| formula | symmetry | functional | volume [Å3/atom] |
|---|---|---|---|
| Al2TiO5 | Pnnm | PET-MAD-S 1.6 (machine-learned potential) | 11.7 |